First-principles data

At the DD-r2SCAN level, O_i–Zr_In in bixbyite diindium trioxide [Ia-3, No. 206] (most favourable atomic arrangement for each defect charge) (remark: the pair may not be bound; the supercell may bias an open shell's anisotropy; not checked against measurements) shows a lowest diagonal component of the elastic dipole tensor in its principal axes, for charge state +2 and a Fermi level at the valence band edge (positive if it swells the crystal) of 9.3 eV, a P2 (principal elastic dipole components ordered P1 ≤ P2 ≤ P3, positive = expansive), q = +2, EF = E_VBM of 10.4 eV and a P1 in the +2 charge state for EF = Ev (elastic dipole principal values ordered P1 ≥ P2 ≥ P3, positive for dilatation of the crystal) of 15.7 eV.

At the r²SCAN level, V_P–C_P in cubic indium monophosphide [F-43m, No. 216] (most favourable atomic arrangement for each defect charge) shows a lowest diagonal component of the elastic dipole tensor in its principal axes, for charge state +2 and a Fermi level at the valence band edge (positive if it swells the crystal) of 0.3 eV, a P2 (principal elastic dipole components ordered P1 ≤ P2 ≤ P3, positive = expansive), q = +2, EF = E_VBM of 0.5 eV and a P1 in the +2 charge state for EF = Ev (elastic dipole principal values ordered P1 ≥ P2 ≥ P3, positive for dilatation of the crystal) of 2.9 eV.

According to r²SCAN, V_O–Ca_La in rhombohedral lanthanum aluminium oxide (most favourable atomic arrangement for each defect charge) (remark: rough, as the host's stress is far from linear; not checked against measurements) has a lowest diagonal component of the elastic dipole tensor in its principal axes, for charge state +1 and a Fermi level at the valence band edge (positive if it swells the crystal) of -6.1 eV, a P2 (principal elastic dipole components ordered P1 ≤ P2 ≤ P3, positive = expansive), q = +1, EF = E_VBM of -2.6 eV and a P1 in the +1 charge state for EF = Ev (elastic dipole principal values ordered P1 ≥ P2 ≥ P3, positive for dilatation of the crystal) of -2.1 eV.

At the r²SCAN level, V_O–Sb_Ge in argutite (germanium(IV) oxide) (most favourable atomic arrangement for each defect charge) (remark: the pair may not be bound; not checked against measurements) shows a lowest diagonal component of the elastic dipole tensor in its principal axes, for charge state +3 and a Fermi level at the valence band edge (positive if it swells the crystal) of 7.5 eV, a P2 (principal elastic dipole components ordered P1 ≤ P2 ≤ P3, positive = expansive), q = +3, EF = E_VBM of 22.5 eV and a P1 in the +3 charge state for EF = Ev (elastic dipole principal values ordered P1 ≥ P2 ≥ P3, positive for dilatation of the crystal) of 23.6 eV.

At the r²SCAN level, Mn on Ga's site next to a vacancy of Ga in wurtzite GaN [P63mc] (in its lowest form at each charge) (remark: the spin is unsure; not checked against measurements) shows a lowest diagonal component of the elastic dipole tensor in its principal axes, for charge state +1 and a Fermi level at the valence band edge (positive if it swells the crystal) of -2.4 eV, a P2 (principal elastic dipole components ordered P1 ≤ P2 ≤ P3, positive = expansive), q = +1, EF = E_VBM of 0.5 eV and a P1 in the +1 charge state for EF = Ev (elastic dipole principal values ordered P1 ≥ P2 ≥ P3, positive for dilatation of the crystal) of 5.3 eV.

At the r²SCAN level, H_i–Ta_Hf in monoclinic hafnium(IV) oxide (most favourable atomic arrangement for each defect charge) (remark: the pair may not be bound; not checked against measurements) shows a lowest diagonal component of the elastic dipole tensor in its principal axes, for charge state +2 and a Fermi level at the valence band edge (positive if it swells the crystal) of -9.0 eV, a P2 (principal elastic dipole components ordered P1 ≤ P2 ≤ P3, positive = expansive), q = +2, EF = E_VBM of -2.0 eV and a P1 in the +2 charge state for EF = Ev (elastic dipole principal values ordered P1 ≥ P2 ≥ P3, positive for dilatation of the crystal) of 2.2 eV.

At the HSE level, C_Si–B_Si in 4H-carborundum (most favourable atomic arrangement for each defect charge) (remark: not checked against measurements) shows a P_min (q = 0), lowest principal value of the elastic dipole tensor Pij (P > 0 for expansion) of -23.8 eV, a P2 (q = 0), elastic dipole tensor eigenvalue with P1 ≤ P2 ≤ P3 (positive for expansion) of -22.5 eV and a largest principal value of the elastic dipole tensor in charge state 0 (positive for lattice expansion) of -12.4 eV.

According to DD-r2SCAN, Si on C's site next to interstitial C in C [Fd-3m] (in its lowest form at each charge) has a lowest diagonal component of the elastic dipole tensor in its principal axes, for charge state -2 and a Fermi level at the valence band edge (positive if it swells the crystal) of 29.0 eV, a P2 (principal elastic dipole components ordered P1 ≤ P2 ≤ P3, positive = expansive), q = -2, EF = E_VBM of 40.4 eV and a P1 in the -2 charge state for EF = Ev (elastic dipole principal values ordered P1 ≥ P2 ≥ P3, positive for dilatation of the crystal) of 100.2 eV.

At the r²SCAN level, H_i–Y_Al in α-aluminum(III) oxide (most favourable atomic arrangement for each defect charge) (remark: not checked against measurements) shows a lowest diagonal component of the elastic dipole tensor in its principal axes, for charge state +1 and a Fermi level at the valence band edge (positive if it swells the crystal) of 22.7 eV, a P2 (principal elastic dipole components ordered P1 ≤ P2 ≤ P3, positive = expansive), q = +1, EF = E_VBM of 25.0 eV and a P1 in the +1 charge state for EF = Ev (elastic dipole principal values ordered P1 ≥ P2 ≥ P3, positive for dilatation of the crystal) of 29.6 eV.

According to r²SCAN, Zn_Ga–Cd_Ga in cubic gallium monophosphide (most favourable atomic arrangement for each defect charge) (remark: the pair may not be bound; not checked against measurements) has a lowest diagonal component of the elastic dipole tensor in its principal axes, for charge state -2 and a Fermi level at the valence band edge (positive if it swells the crystal) of 4.4 eV, a P2 (principal elastic dipole components ordered P1 ≤ P2 ≤ P3, positive = expansive), q = -2, EF = E_VBM of 4.4 eV and a P1 in the -2 charge state for EF = Ev (elastic dipole principal values ordered P1 ≥ P2 ≥ P3, positive for dilatation of the crystal) of 4.8 eV.

According to DD-r2SCAN, F_O–Be_Ga in monoclinic gallium sesquioxide (most favourable atomic arrangement for each defect charge) (remark: not checked against measurements) has a P_min (q = 0), lowest principal value of the elastic dipole tensor Pij (P > 0 for expansion) of -10.7 eV, a P2 (q = 0), elastic dipole tensor eigenvalue with P1 ≤ P2 ≤ P3 (positive for expansion) of -8.3 eV and a largest principal value of the elastic dipole tensor in charge state 0 (positive for lattice expansion) of -1.5 eV.

At the DD-r2SCAN level, Si on N's site next to Si on N's site in β-Si3N4 [P63/m] (in its lowest form at each charge) (remark: not checked against measurements) shows a P_min (q = 0), lowest principal value of the elastic dipole tensor Pij (P > 0 for expansion) of 24.8 eV, a P2 (q = 0), elastic dipole tensor eigenvalue with P1 ≤ P2 ≤ P3 (positive for expansion) of 66.4 eV and a largest principal value of the elastic dipole tensor in charge state 0 (positive for lattice expansion) of 66.4 eV.

At the r²SCAN level, V_Si–Sn_Ge in zinc-blende Si0.5Ge0.5 (alloy with ordered site occupancies, energetically preferred defect structure taken separately for each charge) (remark: not checked against measurements) shows a lowest diagonal component of the elastic dipole tensor in its principal axes, for charge state -1 and a Fermi level at the valence band edge (positive if it swells the crystal) of -18.8 eV, a P2 (principal elastic dipole components ordered P1 ≤ P2 ≤ P3, positive = expansive), q = -1, EF = E_VBM of -1.9 eV and a P1 in the -1 charge state for EF = Ev (elastic dipole principal values ordered P1 ≥ P2 ≥ P3, positive for dilatation of the crystal) of 2.6 eV.

At the r²SCAN level, Ge_i in cubic calcium difluoride [Fm-3m, No. 225] (lowest-energy structure on the migration pathway) (remark: not checked against measurements) shows a P_min (q = 0), lowest principal value of the elastic dipole tensor Pij (P > 0 for expansion) of 19.1 eV, a P2 (q = 0), elastic dipole tensor eigenvalue with P1 ≤ P2 ≤ P3 (positive for expansion) of 19.3 eV and a largest principal value of the elastic dipole tensor in charge state 0 (positive for lattice expansion) of 19.3 eV.

According to r²SCAN, Sb_Si–Au_Si in diamond cubic elemental silicon [Fd-3m, No. 227] (most favourable atomic arrangement for each defect charge) (remark: the spin is unsure) has a P_min (q = 0), lowest principal value of the elastic dipole tensor Pij (P > 0 for expansion) of -0.7 eV, a P2 (q = 0), elastic dipole tensor eigenvalue with P1 ≤ P2 ≤ P3 (positive for expansion) of 12.9 eV and a largest principal value of the elastic dipole tensor in charge state 0 (positive for lattice expansion) of 14.0 eV.

According to r²SCAN, S_O–C_Si in low quartz (silicon(IV) oxide) (most favourable atomic arrangement for each defect charge) (remark: not checked against measurements) has a P_min (q = 0), lowest principal value of the elastic dipole tensor Pij (P > 0 for expansion) of -6.2 eV, a P2 (q = 0), elastic dipole tensor eigenvalue with P1 ≤ P2 ≤ P3 (positive for expansion) of -2.1 eV and a largest principal value of the elastic dipole tensor in charge state 0 (positive for lattice expansion) of 4.1 eV.